Calculated properties

Calculations on CuBe2GaS4 [I-4] (temperature: 300) with HSE06 yield a maximum directional lattice thermal conductivity κ_lat at T = 300 K (BTE with HSE06 force constants) of 15.60 W/mK, an average isotopically pure lattice thermal conductivity at 300 K (BTE, HSE06) of 15.62 W/mK, a τ_4ph⁻¹/τ_tot⁻¹ for heat-carrying phonons at T = 300 K (HSE06, Boltzmann equation) of 8.6 %, a phonon mean free path at 50% cumulative lattice thermal conductivity at 300 K (BTE, HSE06) of 248.6 nm, a lattice thermal conductivity along the a axis at 300 K from the Boltzmann transport equation with HSE06 of 15.60 W/mK and a HSE06 phonon thermal conductivity in the b direction at 300 K from Boltzmann transport theory of 15.60 W/mK.
Calculations on K2SiN2 [Ibam] (temperature: 300) with HSE06 yield a maximum directional lattice thermal conductivity κ_lat at T = 300 K (BTE with HSE06 force constants) of 19.19 W/mK, an average isotopically pure lattice thermal conductivity at 300 K (BTE, HSE06) of 7.70 W/mK, a τ_4ph⁻¹/τ_tot⁻¹ for heat-carrying phonons at T = 300 K (HSE06, Boltzmann equation) of 10.2 %, a phonon mean free path at 50% cumulative lattice thermal conductivity at 300 K (BTE, HSE06) of 11.3 nm, a lattice thermal conductivity along the a axis at 300 K from the Boltzmann transport equation with HSE06 of 1.19 W/mK and a HSE06 phonon thermal conductivity in the b direction at 300 K from Boltzmann transport theory of 1.15 W/mK.
With HSE06, we obtain for ZnZrNb2O8 [C2/c] (temperature: 300, grain: 20) a maximum directional lattice thermal conductivity κ_lat at T = 300 K (BTE with HSE06 force constants) of 4.31 W/mK, an average isotopically pure lattice thermal conductivity at 300 K (BTE, HSE06) of 3.12 W/mK, a τ_4ph⁻¹/τ_tot⁻¹ for heat-carrying phonons at T = 300 K (HSE06, Boltzmann equation) of 9.0 %, a phonon mean free path at 50% cumulative lattice thermal conductivity at 300 K (BTE, HSE06) of 10.2 nm, a lattice thermal conductivity along the a axis at 300 K from the Boltzmann transport equation with HSE06 of 3.15 W/mK and a HSE06 phonon thermal conductivity in the b direction at 300 K from Boltzmann transport theory of 1.86 W/mK.
Calculations on ZnGaAsS [R3m] (temperature: 300) with HSE06 yield a maximum directional lattice thermal conductivity κ_lat at T = 300 K (BTE with HSE06 force constants) of 19.61 W/mK, an average isotopically pure lattice thermal conductivity at 300 K (BTE, HSE06) of 20.08 W/mK, a τ_4ph⁻¹/τ_tot⁻¹ for heat-carrying phonons at T = 300 K (HSE06, Boltzmann equation) of 9.0 %, a phonon mean free path at 50% cumulative lattice thermal conductivity at 300 K (BTE, HSE06) of 189.8 nm, a lattice thermal conductivity along the a axis at 300 K from the Boltzmann transport equation with HSE06 of 19.61 W/mK and a HSE06 phonon thermal conductivity in the b direction at 300 K from Boltzmann transport theory of 19.61 W/mK.